Computed values

At the r²SCAN level, BaMgSnWO6 (R3m) shows a ρ of 6.99 g/cm3 and a cohesion energy of 5.69 eV atom⁻¹. In the lab, Ca3V2O8 (II, trigonal, R3c) shows a density of 3.172 g/cm³. At the r2SCAN+rVV10 level, monoclinic Ca3V2O8 (No. 12) shows a ρ of 3.53 g/cm3, an energy relative to competing phases of -10 meV per atom and a cohesion energy of 6.15 eV atom⁻¹. At the HSE06 level, CuBe18BSe20 (P-42m) shows a ρ of 4.42 g/cm3 and an energy relative to competing phases of 8 meV per atom. According to r²SCAN, cubic Ta7MnFe8Sb7Te (No. 216) has a ρ of 11.03 g/cm3, an energy relative to competing phases of 86 meV per atom and a cohesion energy of 4.98 eV atom⁻¹. According to r²SCAN, hexagonal Sc2AsSe (No. 194) has a ρ of 4.91 g/cm3, an energy relative to competing phases of -12 meV per atom, a cohesion energy of 5.13 eV atom⁻¹ and a density of states at the Fermi level of 0.53 per eV per atom. According to r²SCAN, monoclinic GaGeO2N (No. 12) has a ρ of 6.01 g/cm3 and a cohesion energy of 4.74 eV atom⁻¹. According to r2SCAN+U, rhombohedral PbBiFeHfO6 (No. 146) has a ρ of 9.23 g/cm3 and an energy relative to competing phases of 49 meV per atom. According to r2SCAN+rVV10, orthorhombic K2PtS2 (No. 71) has a ρ of 4.74 g/cm3, an energy relative to competing phases of -120 meV per atom and a cohesion energy of 3.94 eV atom⁻¹. At the r2SCAN+rVV10 level, orthorhombic CuAlTeSe (No. 24) shows a ρ of 5.13 g/cm3, an energy relative to competing phases of 25 meV per atom and a cohesion energy of 3.80 eV atom⁻¹. According to r²SCAN, rhombohedral ScTiCoNiAs2 (No. 160) has a ρ of 6.54 g/cm3, an energy relative to competing phases of 31 meV per atom and a cohesion energy of 4.92 eV atom⁻¹. According to r²SCAN, tetragonal Pd7Au2O10 (No. 80) has a ρ of 8.69 g/cm3, an energy relative to competing phases of 34 meV per atom, a cohesion energy of 3.80 eV atom⁻¹ and a density of states at the Fermi level of 0.09 per eV per atom. At the r2SCAN+rVV10 level, orthorhombic AlNOF4 (No. 57) shows a ρ of 2.84 g/cm3, an energy relative to competing phases of -26 meV per atom and a cohesion energy of 4.61 eV atom⁻¹. At the r²SCAN level, rhombohedral Ba3SiO (No. 148) shows a ρ of 4.50 g/cm3, an energy relative to competing phases of 230 meV per atom, a cohesion energy of 3.89 eV atom⁻¹ and a density of states at the Fermi level of 0.48 per eV per atom. According to r²SCAN, tetragonal VBO4 (No. 141) has a ρ of 4.40 g/cm3, an energy relative to competing phases of 164 meV per atom and a cohesion energy of 6.05 eV atom⁻¹. At the r²SCAN level, tetragonal Na2YSbO (No. 123) shows a ρ of 4.60 g/cm3, an energy relative to competing phases of 146 meV per atom, a cohesion energy of 3.97 eV atom⁻¹ and a density of states at the Fermi level of 0.01 per eV per atom. At the r2SCAN+U level, monoclinic IrVO4 (No. 12) shows a ρ of 6.88 g/cm3 and an energy relative to competing phases of 86 meV per atom.